Mn₂CoAl(110) (space group #99) (d_slab = 6.0 Å) was studied in r²SCAN, where its electronic DOS in a window of about ±0.2 eV centered on the Fermi energy equals 0.477 states/eV per atom, its spin polarisation in the vicinity of the Fermi level equals -7.28 % and its maximum site-projected spin moment equals 4.012 μ_B.